Calculated properties

According to r2SCAN+rVV10//rev-vdW-DF2, SiH<sub>2</sub>I<sub>2</sub>(a) → SiH<sub>2</sub>I(a) + I(a) on Si-terminated t-MoSi<sub>2</sub>(112) predosed to a coverage of 14.5 F atoms/nm² (1.24 nm² cell) (remark: the same calculation in rev-vdW-DF2 missed its lab check on clean surfaces' barriers; the layer has a lower arrangement that the search missed; the surface itself rearranges; the layer rearranges into a higher form than its reference, and a lower one may exist; may include a further rebuilding of the surface; only an estimate, as no saddle converged) has an energy of the activated complex relative to the reactant in the gas phase of 4.72 eV and a change in apparent activation energy relative to the clean surface, both measured from the gas phase of 5.15 eV.
According to DD-PBE0 on r2SCAN geometries, an interstitial Co atom in a-SiO<sub>2</sub> with an OH:Si ratio of 1:6 (Fermi level at mid-gap) (remark: not checked against measurements; the glass is a bond-switching model) has a charge state with the lowest formation energy of 2 e.
According to rev-vdW-DF2, the elementary step SiH<sub>2</sub>I<sub>2</sub>* → SiHI<sub>2</sub>* + H* on the Cl-precovered (8.9 per nm²) Si-terminated IrSi(011) surface, axes b < a < c (1.57 nm² cell) (remark: this method missed its lab check on clean surfaces' barriers; it may split as it lands; only an estimate, as no saddle converged) has an E<sub>a</sub> from the adsorbed reactant of 0.91 eV.
According to PBE0-D3(BJ)//ωB97X-D3(BJ), Nb(OH)3Cl2 + H2O → Nb(OH)4Cl + HCl (gas-phase protonolysis) (remark: the same calculation in ωB97M-V missed its lab check on transition metals' reaction enthalpies) has a reaction enthalpy ΔH<sub>r</sub> (298 K) of 16.0 kJ mol⁻¹.
At the harmonic transition-state theory on optB88-vdW//rev-vdW-DF2 level, the reaction PtO(MeCp)* → PtO* + (MeCp)* on Pt(111) (remark: the same calculation in rev-vdW-DF2 missed its lab check on barriers; the barrier may be far too high, as the path may not begin at the reactant's lowest pose) shows a log₁₀(k_−1/s⁻¹), reverse step, per site with θ = 1 for each reacting adsorbate, T = 300 °C of 5.5.
According to r2SCAN ΔSCF on r2SCAN+rVV10 geometries, a C atom (bonded to 2 H, C and Al; C-C 1.54 Å, C-Al 1.98 Å) of intact adsorbed AlEt3 on hydroxylated monoclinic ZrO2(-111), with 4.5 bridging OH per nm² (coverage 0.75 per nm²) (remark: its lab check passed, but had no case like this; a bond of the surface opens) has a binding energy E<sub>b</sub> of the carbon 1s level with respect to the vacuum level of the surface without adsorbates (calibrated to one measured line) of 287.61 eV.
According to rev-vdW-DF2, Al(CH<sub>3</sub>)<sub>3</sub> on acac-precovered Ru(0001) (2.5 acac/nm²) (1.59 nm² cell, acac: acetylacetonate) (remark: this method missed its lab check on clean surfaces; an adsorbed state may be short-lived) has a ΔE<sub>ads</sub> (negative for stable adsorption) of -1.04 eV.
According to r2SCAN with semicore states, an O atom (bonded to 3 In and 2 Zn at 2.02 to 2.42 Å) in amorphous In-Zn oxide (In:Zn = 1:2) (defect-free, quenched sample 4) (remark: such values missed their lab check; a learned potential made the glass) has a ¹⁷O C_Q of -2.44 MHz.